At the r2SCAN+SOC level, NiO2F (C2221, no. 20) (remark: doubtful: a missing or small moment may come from starting with too little spin, or none) shows a density of states within about 0.2 eV of the Fermi level of 0.529 states/eV per atom. According to HSE, Hf2InN (hafnium indium nitride) (R3m, no. 160) has a density of states within about 0.2 eV of the Fermi level of 0.293 states/eV per atom and a mean Fermi velocity of 6.069 10⁵ m/s. At the r²SCAN level, the (10-10) surface of Hf6In2N (P-3m1) (10.8 Å film) shows a density of states within about 0.2 eV of the Fermi level of 0.958 states/eV per atom. At the HSE level, a (101)-oriented surface of Mg4SnSb (magnesium tin antimonide) (P4/mmm, no. 123) (t_film = 3.9 Å) shows a density of states within about 0.2 eV of the Fermi level of 0.402 states/eV per atom. According to PBEsol+D3(BJ), a (001) film of SrCuSn2 (about 9 Å thick) has a density of states within about 0.2 eV of the Fermi level of 0.493 states/eV per atom. According to WC, a (100)-oriented film of Zr-Pd-Al compound ZrPd2Al5 (≈10-Å-thick layer with the outermost Al substituted by In, indices in the ordered crystal's lattice basis) (remark: doubtful) has a density of states within about 0.2 eV of the Fermi level of 0.425 states/eV per atom. According to GGA-PBEsol, a (11-20)-oriented surface of Th-Cd compound ThCd2 (P6/mmm, no. 191) (t_film = 10.0 Å) (remark: doubtful) has a density of states within about 0.2 eV of the Fermi level of 0.834 states/eV per atom. At the r²SCAN level, a (010)-oriented surface of PdNi2B (palladium nickel boride) (Cmcm, no. 63) (t_film = 8.3 Å) shows a density of states within about 0.2 eV of the Fermi level of 0.653 states/eV per atom. At the r²SCAN level, a (101)-oriented surface of Zr4GaSi (zirconium gallium silicide) (P4/mcc, no. 124) (t_film = 8.3 Å) shows a density of states within about 0.2 eV of the Fermi level of 0.875 states/eV per atom. According to HSE, a (010)-oriented surface of Hf-Zn compound Hf5Zn (Cmmm, no. 65) (t_film = 6.5 Å) has a density of states within about 0.2 eV of the Fermi level of 1.336 states/eV per atom. According to GGA-PBEsol, a (001)-oriented surface of Pd4P (palladium phosphide) (I41/a, no. 88) (t_film = 5.6 Å) has a density of states within about 0.2 eV of the Fermi level of 0.636 states/eV per atom. According to LDA, a (10-10)-oriented surface of Cu5Si (copper silicide) (P-62m, no. 189) (t_film = 11.4 Å) has a density of states within about 0.2 eV of the Fermi level of 0.364 states/eV per atom. According to r²SCAN, the (100) surface of Pd5Ni2 (I4/mmm) (6.7 Å film) has a density of states within about 0.2 eV of the Fermi level of 1.069 states/eV per atom, a spin polarisation near the Fermi level of -53.83 % and a largest spin moment on one atom of 1.012 μB. At the GGA-PBEsol level, the (100) surface of Ta2NbMo5 (I4/mmm) (11.2 Å film) shows a density of states within about 0.2 eV of the Fermi level of 0.744 states/eV per atom. At the r2SCAN+SOC level, the (100) surface of MgMo2Si2 (P4/mbm) (13.2 Å film) shows a density of states within about 0.2 eV of the Fermi level of 0.562 states/eV per atom. At the GGA-PBEsol level, a (110)-oriented surface of Ca-In-Bi compound CaIn3Bi2 (C2/c, no. 15) (t_film = 11.2 Å) shows a density of states within about 0.2 eV of the Fermi level of 0.366 states/eV per atom.